1. N on O's site near the interface of amorphous HfO2 on amorphous InGa3Zn2O8, 2.3 Å into the amorphous InGa3Zn2O8 from interface 1, at a site bonded to 2 Ga + 1 In: HISS (remark: one site in one model; a metastable level in HSE06; includes a wider rearrangement of the stack; not converged with the cell's size; its depth differs with its charge; the same calculation in HSE06 missed its lab check) (+4/0) charge transition level above the VBM of amorphous InGa$_{3}$Zn$_{2}$O$_{8}$ 2.81 eV